Calculated properties

formula; symmetry; method; result
Mg₃RhAu₂In₃; P-62m; r2SCAN meta-GGA; "unscreened Drude ħω_p 5.14 eV; minimum unscreened plasma energy over polarizations 4.30 eV; lowest plasmon energy ħω_pl 11.44 eV; negative of the ratio of the real to the imaginary part of the permittivity at 633 nm 0.85; total solar absorptance of an opaque surface 32 %; luminous transmittance of a 10 nm thick film 29 %"
SrYTe₂; R-3m; r²SCAN+rVV10; "unscreened Drude ħω_p 3.92 eV; minimum unscreened plasma energy over polarizations 3.26 eV; lowest plasmon energy ħω_pl 1.61 eV; transparency window width above the plasmon energy 0.00 eV; total solar absorptance of an opaque surface 64 %; luminous transmittance of a 10 nm thick film 83 %"
Y₆SnP₃S₂; C2/m; r2SCAN meta-GGA; "unscreened Drude ħω_p 3.19 eV; minimum unscreened plasma energy over polarizations 2.82 eV; lowest plasmon energy ħω_pl 16.35 eV; total solar absorptance of an opaque surface 63 %; luminous transmittance of a 10 nm thick film 54 %; hyperbolic bandwidth 0.00 eV"
Sr₂CuAl₇; P-4m2; r2SCAN meta-GGA; "unscreened Drude ħω_p 4.09 eV; minimum unscreened plasma energy over polarizations 1.93 eV; lowest plasmon energy ħω_pl 12.88 eV; total solar absorptance of an opaque surface 40 %; luminous transmittance of a 10 nm thick film 17 %; hyperbolic bandwidth 0.00 eV"
Y₆BiAs₃S₂; C2/m; r2SCAN meta-GGA; "unscreened Drude ħω_p 3.91 eV; minimum unscreened plasma energy over polarizations 3.77 eV; lowest plasmon energy ħω_pl 16.43 eV; total solar absorptance of an opaque surface 63 %; luminous transmittance of a 10 nm thick film 57 %; hyperbolic bandwidth 0.00 eV"
V₄W₃Cr₂; C2/m; r2SCAN meta-GGA; "unscreened Drude ħω_p 5.75 eV; minimum unscreened plasma energy over polarizations 5.58 eV; lowest plasmon energy ħω_pl 11.33 eV; total solar absorptance of an opaque surface 35 %; luminous transmittance of a 10 nm thick film 15 %; hyperbolic bandwidth 0.00 eV"
CuTiS3; Pnma; r2SCAN meta-GGA; "unscreened Drude ħω_p 2.34 eV; minimum unscreened plasma energy over polarizations 1.42 eV; lowest plasmon energy ħω_pl 1.20 eV; transparency window width above the plasmon energy 0.00 eV; total solar absorptance of an opaque surface 62 %; luminous transmittance of a 10 nm thick film 38 %"
MgPtCuIn; F-43m; r2SCAN meta-GGA; "unscreened Drude ħω_p 7.97 eV; lowest plasmon energy ħω_pl 12.44 eV; negative of the ratio of the real to the imaginary part of the permittivity at 633 nm 1.2; total solar absorptance of an opaque surface 26 %; luminous transmittance of a 10 nm thick film 45 %; absorptive part ε2 of the interband dielectric function averaged from 800 to 2500 nm 18"
Mg₃Rh₂Ga₂; R-3m; r2SCAN meta-GGA; "unscreened Drude ħω_p 5.23 eV; minimum unscreened plasma energy over polarizations 3.04 eV; lowest plasmon energy ħω_pl 14.81 eV; total solar absorptance of an opaque surface 40 %; luminous transmittance of a 10 nm thick film 33 %; hyperbolic bandwidth 0.00 eV"
Mg₃IrAg₂In₃; P-62m; r2SCAN meta-GGA; "unscreened Drude ħω_p 4.61 eV; minimum unscreened plasma energy over polarizations 3.83 eV; lowest plasmon energy ħω_pl 12.09 eV; negative of the ratio of the real to the imaginary part of the permittivity at 633 nm 0.70; total solar absorptance of an opaque surface 30 %; luminous transmittance of a 10 nm thick film 21 %"
YbRhGe; Pnma; r2SCAN meta-GGA; "unscreened Drude ħω_p 2.54 eV; minimum unscreened plasma energy over polarizations 1.89 eV; lowest plasmon energy ħω_pl 15.47 eV; negative of the ratio of the real to the imaginary part of the permittivity at 633 nm 0.12; total solar absorptance of an opaque surface 45 %; luminous transmittance of a 10 nm thick film 35 %"
CaPd₄P₃; P4/mmm; r2SCAN meta-GGA; "unscreened Drude ħω_p 4.96 eV; minimum unscreened plasma energy over polarizations 4.58 eV; lowest plasmon energy ħω_pl 18.26 eV; negative of the ratio of the real to the imaginary part of the permittivity at 633 nm 0.21; total solar absorptance of an opaque surface 45 %; luminous transmittance of a 10 nm thick film 49 %"
Ca₂Cu₂Ga; C2/c; r2SCAN meta-GGA; "unscreened Drude ħω_p 3.59 eV; minimum unscreened plasma energy over polarizations 2.91 eV; lowest plasmon energy ħω_pl 11.68 eV; negative of the ratio of the real to the imaginary part of the permittivity at 633 nm 0.80; total solar absorptance of an opaque surface 33 %; luminous transmittance of a 10 nm thick film 36 %"
Ba2Au3InGe4; P-4m2; r2SCAN meta-GGA; "unscreened Drude ħω_p 4.07 eV; minimum unscreened plasma energy over polarizations 2.45 eV; lowest plasmon energy ħω_pl 11.88 eV; total solar absorptance of an opaque surface 42 %; luminous transmittance of a 10 nm thick film 25 %; hyperbolic bandwidth 0.00 eV"
Pd₅ZnS; P4/mmm; r2SCAN meta-GGA; "unscreened Drude ħω_p 2.87 eV; minimum unscreened plasma energy over polarizations 2.67 eV; negative of the ratio of the real to the imaginary part of the permittivity at 633 nm 0.42; total solar absorptance of an opaque surface 37 %; luminous transmittance of a 10 nm thick film 22 %; hyperbolic bandwidth 0.00 eV"
Nb₂CuZn; P4/mmm; r2SCAN meta-GGA; "unscreened Drude ħω_p 5.66 eV; minimum unscreened plasma energy over polarizations 4.37 eV; lowest plasmon energy ħω_pl 16.07 eV; total solar absorptance of an opaque surface 38 %; luminous transmittance of a 10 nm thick film 23 %; hyperbolic bandwidth 0.00 eV"
Y₄RhGa₁₂; Im-3m; r2SCAN meta-GGA; "unscreened Drude ħω_p 4.06 eV; lowest plasmon energy ħω_pl 14.46 eV; negative of the ratio of the real to the imaginary part of the permittivity at 633 nm 0.20; total solar absorptance of an opaque surface 36 %; luminous transmittance of a 10 nm thick film 19 %; absorptive part ε2 of the interband dielectric function averaged from 800 to 2500 nm 54"
Zr₂Ni₃Si; P6₃/mmc; r2SCAN meta-GGA; "unscreened Drude ħω_p 2.65 eV; minimum unscreened plasma energy over polarizations 2.57 eV; lowest plasmon energy ħω_pl 17.50 eV; total solar absorptance of an opaque surface 40 %; luminous transmittance of a 10 nm thick film 19 %; hyperbolic bandwidth 0.00 eV"
Sc₂Hf₂Rh₃; R-3m; r2SCAN meta-GGA; "unscreened Drude ħω_p 4.05 eV; minimum unscreened plasma energy over polarizations 3.24 eV; lowest plasmon energy ħω_pl 12.11 eV; total solar absorptance of an opaque surface 49 %; luminous transmittance of a 10 nm thick film 29 %; hyperbolic bandwidth 0.00 eV"
Ba₃Nb₂O₅S₂; I4/mmm; r2SCAN meta-GGA; "unscreened Drude ħω_p 2.99 eV; minimum unscreened plasma energy over polarizations 0.39 eV; lowest plasmon energy ħω_pl 1.57 eV; transparency window width above the plasmon energy 1.32 eV; total solar absorptance of an opaque surface 58 %; luminous transmittance of a 10 nm thick film 93 %"
HfNb3Al2C2; P3m1; r2SCAN meta-GGA; "unscreened Drude ħω_p 3.68 eV; minimum unscreened plasma energy over polarizations 2.16 eV; lowest plasmon energy ħω_pl 19.11 eV; total solar absorptance of an opaque surface 48 %; luminous transmittance of a 10 nm thick film 28 %; hyperbolic bandwidth 0.00 eV"
Mg₂Pt₉Ga; P4/mmm; r2SCAN meta-GGA; "unscreened Drude ħω_p 5.19 eV; minimum unscreened plasma energy over polarizations 4.50 eV; lowest plasmon energy ħω_pl 20.49 eV; total solar absorptance of an opaque surface 35 %; luminous transmittance of a 10 nm thick film 13 %; hyperbolic bandwidth 0.00 eV"
YbMnSb₂; P4/nmm; r2SCAN meta-GGA; "unscreened Drude ħω_p 2.16 eV; minimum unscreened plasma energy over polarizations 0.38 eV; total solar absorptance of an opaque surface 49 %; luminous transmittance of a 10 nm thick film 39 %; absorptive part ε2 of the interband dielectric function averaged from 800 to 2500 nm 35"
NdRu2B2; Fddd; r2SCAN meta-GGA; "unscreened Drude ħω_p 2.90 eV; minimum unscreened plasma energy over polarizations 2.11 eV; lowest plasmon energy ħω_pl 15.73 eV; total solar absorptance of an opaque surface 48 %; luminous transmittance of a 10 nm thick film 23 %; hyperbolic bandwidth 0.00 eV"
Y5Rh2Au2; Cmce; r2SCAN meta-GGA; "unscreened Drude ħω_p 2.59 eV; minimum unscreened plasma energy over polarizations 2.10 eV; lowest plasmon energy ħω_pl 11.72 eV; negative of the ratio of the real to the imaginary part of the permittivity at 633 nm 0.18; total solar absorptance of an opaque surface 42 %; luminous transmittance of a 10 nm thick film 28 %"
La2Rh12Si7; P-6; r2SCAN meta-GGA; "unscreened Drude ħω_p 2.20 eV; minimum unscreened plasma energy over polarizations 1.65 eV; lowest plasmon energy ħω_pl 16.88 eV; negative of the ratio of the real to the imaginary part of the permittivity at 633 nm 0.03; total solar absorptance of an opaque surface 42 %; luminous transmittance of a 10 nm thick film 22 %"
Sn₂AsSe; I4₁/amd; r²SCAN+rVV10; "unscreened Drude ħω_p 5.75 eV; minimum unscreened plasma energy over polarizations 3.49 eV; lowest plasmon energy ħω_pl 15.90 eV; total solar absorptance of an opaque surface 35 %; luminous transmittance of a 10 nm thick film 9 %; hyperbolic bandwidth 0.39 eV"
La2Pt4Al3Sn; P-4m2; r2SCAN meta-GGA; "unscreened Drude ħω_p 4.40 eV; minimum unscreened plasma energy over polarizations 2.70 eV; lowest plasmon energy ħω_pl 13.49 eV; negative of the ratio of the real to the imaginary part of the permittivity at 633 nm 0.41; total solar absorptance of an opaque surface 38 %; luminous transmittance of a 10 nm thick film 33 %"
tetragonal strontium chromite; -; r²SCAN+U; "unscreened Drude ħω_p 2.47 eV; minimum unscreened plasma energy over polarizations 0.54 eV; lowest plasmon energy ħω_pl 1.08 eV; transparency window width above the plasmon energy 0.17 eV; total solar absorptance of an opaque surface 75 %; luminous transmittance of a 10 nm thick film 78 %"
Cu₅As; Cmme; r2SCAN meta-GGA; "unscreened Drude ħω_p 4.92 eV; minimum unscreened plasma energy over polarizations 4.72 eV; lowest plasmon energy ħω_pl 16.89 eV; negative of the ratio of the real to the imaginary part of the permittivity at 633 nm 0.71; total solar absorptance of an opaque surface 29 %; luminous transmittance of a 10 nm thick film 23 %"
boron carbide (B₁₃C₂); -; r2SCAN meta-GGA; "unscreened Drude ħω_p 3.23 eV; minimum unscreened plasma energy over polarizations 2.68 eV; lowest plasmon energy ħω_pl 2.06 eV; transparency window width above the plasmon energy 2.23 eV; total solar absorptance of an opaque surface 65 %; luminous transmittance of a 10 nm thick film 90 %"
La₂RhPd₃As₄; P-4m2; r2SCAN meta-GGA; "unscreened Drude ħω_p 3.55 eV; minimum unscreened plasma energy over polarizations 2.71 eV; lowest plasmon energy ħω_pl 13.65 eV; total solar absorptance of an opaque surface 46 %; luminous transmittance of a 10 nm thick film 32 %; hyperbolic bandwidth 0.00 eV"